compound, symmetry, method, result
cubic rubidium lithium gadolinium fluoride (Rb2LiGdF6), Fm-3m, DFT-r2SCAN, nearest neighbours (Li–F) 2.09 Å; nearest neighbours (Gd–F) 2.21 Å; nearest neighbours (Rb–F) 3.04 Å
monoclinic TlNBr, P21/c, r²SCAN+rVV10, nearest neighbours (N–N) 1.09 Å; nearest neighbours (Tl–Br) 3.07 Å
monoclinic La-Au compound La2Au, C2/m, DFT-r2SCAN, nearest neighbours (Au–Au) 3.09 Å; nearest neighbours (La–Au) 3.12 Å
monoclinic BaSiP2, C2/c, r²SCAN+rVV10, nearest neighbours (Si–P) 2.24 Å; nearest neighbours (Ba–P) 3.17 Å
NaCu3MnSe4, P-43m, DFT-r2SCAN, nearest neighbours (Mn–Se) 2.36 Å; nearest neighbours (Cu–Se) 2.48 Å; nearest neighbours (Na–Se) 2.69 Å
rhombohedral V-Fe-Ru compound V3FeRu4, R-3m, DFT-r2SCAN, nearest neighbours (V–Ru) 2.53 Å; nearest neighbours (Fe–Ru) 2.61 Å
orthorhombic KCuPO4, Pbca, DFT-r2SCAN, nearest neighbours (P–O) 1.50 Å; nearest neighbours (Cu–O) 1.91 Å; nearest neighbours (K–O) 2.64 Å
Rb5O2Cl, I4/mcm, r²SCAN+rVV10, nearest neighbours (Rb–O) 2.67 Å; nearest neighbours (Rb–Cl) 3.39 Å
monoclinic Mg-Pd-Bi compound Mg3PdBi, P21/m, DFT-r2SCAN, nearest neighbours (Mg–Pd) 2.65 Å; nearest neighbours (Mg–Bi) 2.92 Å
MgCuAg2, I-4m2, DFT-r2SCAN, nearest neighbours (Cu–Ag) 2.80 Å; nearest neighbours (Mg–Ag) 2.80 Å
tetragonal rubidium calcium fluoride (Rb2CaF4), I4/mmm, DFT-r2SCAN, nearest neighbours (Ca–F) 2.21 Å; nearest neighbours (Rb–F) 2.72 Å
VO(PO4), P4/n, r²SCAN+rVV10, nearest neighbours (P–O) 1.53 Å; nearest neighbours (V–O) 1.58 Å
monoclinic thallium calcium plutonium oxide (Tl2Ca2PuO6), C2/m, DFT-r2SCAN, nearest neighbours (Pu–O) 2.04 Å; nearest neighbours (Ca–O) 2.36 Å; nearest neighbours (Tl–O) 2.73 Å
cubic vanadium platinum nitride (V3PtN), Pm-3m, DFT-r2SCAN, nearest neighbours (V–N) 1.97 Å; nearest neighbours (V–Pt) 2.79 Å
cubic Hf-Ni-Bi compound Hf3Ni3Bi4, I-43d, DFT-r2SCAN, nearest neighbours (Ni–Bi) 2.59 Å; nearest neighbours (Hf–Ni) 2.84 Å
orthorhombic lead cadmium oxide (PbCdO3), Pnma, DFT-r2SCAN, nearest neighbours (Pb–O) 2.15 Å; nearest neighbours (Cd–O) 2.24 Å
orthorhombic hafnium silicide (HfSi), Cmcm, DFT-r2SCAN, nearest neighbours (Si–Si) 2.42 Å; nearest neighbours (Hf–Si) 2.70 Å
hexagonal Zr-Ti-Zn compound Zr2TiZn6, P6/mmm, DFT-r2SCAN, nearest neighbours (Zn–Zn) 2.44 Å; nearest neighbours (Ti–Zn) 2.89 Å; nearest neighbours (Zr–Zn) 2.93 Å
hexagonal Ca-La-Ni-Zn compound Ca2LaNi6Zn9, P6/mmm, DFT-r2SCAN, nearest neighbours (Ni–Zn) 2.46 Å; nearest neighbours (La–Ni) 2.77 Å; nearest neighbours (Ca–Zn) 3.12 Å
tetragonal Hf-Pt compound HfPt7, I4/mmm, DFT-r2SCAN, nearest neighbours (Pt–Pt) 2.78 Å; nearest neighbours (Hf–Pt) 2.80 Å
PdIn2, Fddd, DFT-r2SCAN, nearest neighbours (Pd–In) 2.74 Å
hexagonal YSeF, P63/mmc, DFT-r2SCAN, nearest neighbours (Y–F) 2.36 Å; nearest neighbours (Y–Se) 2.84 Å
orthorhombic Sc4SBr6, Pbam, r²SCAN+rVV10, nearest neighbours (Sc–S) 2.45 Å; nearest neighbours (Sc–Br) 2.71 Å
Co3Ir, Pnma, DFT-r2SCAN, nearest neighbours (Co–Co) 2.50 Å; nearest neighbours (Co–Ir) 2.52 Å
Ra2SrNpO6, P21/c, DFT-r2SCAN, nearest neighbours (Np–O) 2.07 Å; nearest neighbours (Sr–O) 2.46 Å; nearest neighbours (Ra–O) 2.79 Å
triclinic MnAm(SeO3)2Cl, P-1, r²SCAN+U, nearest neighbours (Se–O) 1.70 Å; nearest neighbours (Mn–O) 2.14 Å; nearest neighbours (Am–O) 2.37 Å; nearest neighbours (Mn–Cl) 2.64 Å
triclinic RbPuO3(SeO3), P1, DFT-r2SCAN, nearest neighbours (Se–O) 1.70 Å; nearest neighbours (Pu–O) 1.78 Å; nearest neighbours (Rb–O) 2.86 Å
monoclinic platinum indium silicide (Pt2InSi2), C2/m, DFT-r2SCAN, nearest neighbours (Si–Si) 2.42 Å; nearest neighbours (Pt–Si) 2.45 Å; nearest neighbours (Pt–In) 2.80 Å
tetragonal Ba-Ni-Bi compound Ba2NiBi5, I4mm, r²SCAN+rVV10, nearest neighbours (Ni–Bi) 2.61 Å; nearest neighbours (Ba–Bi) 3.56 Å
monoclinic strontium lanthanum iodide (SrLaI4), C2/c, r²SCAN+rVV10, nearest neighbours (La–I) 3.30 Å; nearest neighbours (Sr–I) 3.33 Å
orthorhombic rubidium copper thorium sulfide (RbCuThS3), Cmcm, r²SCAN+rVV10, nearest neighbours (Cu–S) 2.32 Å; nearest neighbours (Th–S) 2.77 Å; nearest neighbours (Rb–S) 3.32 Å
ScVPt6, P4/mmm, DFT-r2SCAN, nearest neighbours (Pt–Pt) 2.74 Å; nearest neighbours (V–Pt) 2.74 Å; nearest neighbours (Sc–Pt) 2.78 Å